Simulation summary

[r2SCAN+rVV10] Ru substituting for Si at the coincidence interface of C54 TiSi2(001) with two sheets of graphene, one solute atom per 0.59 nm², matched at 1:4 surface cells, rotated by 0.1°, graphene strained by -2.8% and -3.4%, with a the shortest axis and c the longest (remark: not checked against measurements; an idealized interface, with no sites tried inside the graphene; may depend strongly on the coverage; the fracture surfaces are metastable): E_seg^FS, substitutional solute from bulk TiSi2 to the TiSi2 fracture surface (negative = bound) = -2.73 eV